First-principles data

Formula; Space group; Theory; Average C-site bond length (6 nearest neighbors) [Å]
ordered Hf₂.₅Zr₀.₅C; C2; r2SCAN; 2.275